First-principles data

a single Co adatom on Cu(100) under 3% of biaxial compression; r2SCAN+rVV10 (remark: this method missed its lab check on metal adatoms); adatom adsorption energy, E_ads = E(slab+atom) − E(slab) − E(atom) -3.411 eV
CH3CH2O adsorbed on the (111) face of rhodium already covered with 1.9 cyclopentadienyl ligands per square nanometer, slab area 1.57 × 10⁻¹⁴ cm² per cell; rev-vdW-DF2 (remark: this method missed its lab check on clean surfaces; the clean surface's cell may differ in width); adsorption energy difference from the bare surface (positive if weaker) 0.17 eV
single Rh impurity atom in glassy SiOₓ with x = 1.5, charge q = +1, average of all cells; DFT (r2SCAN) (remark: the glass is a bond-switching model; charge or spin leaves the guest in some cells; an electronic state is unsure); total magnetic moment at the transition state of migration 0.0 Bohr magnetons; nearest-neighbor distance of Rh at the transition state of migration 2.10 angstrom; glass strain energy at the top of the migration barrier 4.02 eV
gallium(III) phosphide (GaP), gallium–phosphorus divacancy (V_Ga–V_P), charge 0, atom: P with 3 Ga at 2.31 to 2.33 Å, 2.1 Å from the defect; r2SCAN ΔSCF (remark: such values missed their lab check, which had only other elements; one k-point can split like atoms by about 0.3 eV); P 2p core-level shift relative to the perfect crystal -0.93 eV; initial-state P 2p binding-energy shift with respect to the pristine crystal -0.92 eV; final-state term of the P 2p CLS (referenced to the defect-free bulk) -0.01 eV
theta-aluminum oxide, nitrogen–hydrogen complex (N_O–H_i), most favourable atomic arrangement for each defect charge; DD-r2SCAN (remark: not checked against measurements); lowest principal elastic dipole moment at charge 0 (positive sign: defect expands the lattice) 2.7 eV; intermediate eigenvalue of the elastic dipole tensor in charge state 0 (positive for lattice expansion) 4.6 eV; largest principal value of the elastic dipole tensor in charge state 0 (positive for lattice expansion) 7.4 eV
AlN (space group P63mc), Co on Al's site at the threading screw (c-type) dislocation, Burgers vector [0001], line along [0001], lowest core structure found, one defect per 10.0 Å of line; HSE06 on r2SCAN geometries (remark: not checked against measurements); bulk defect level (-1/-2) above E_v 5.55 eV
bare rutile SnO2(110), ordered monolayer of the carboxylic acid C12H22O2 (R-COOH → RCOO* + H*, R = undec-10-enyl, H* on a surface anion), 3.11 molecules per nm², 2 per cell; rev-vdW-DF2 (remark: this kind of calculation missed its lab check; sensitive to the slab's thickness); coating thickness t (highest atom of the surface before coating to highest atom of the monolayer, H ignored) 9.8 angstrom
clean GaAs(110), reaction N (adatom) + As (top layer) → N (top layer) + As (adatom) (incorporation of an adatom), 1.35 nm² cell; r2SCAN+rVV10 (remark: includes a rearrangement of the surface); top-layer N Bader charge -1.55 e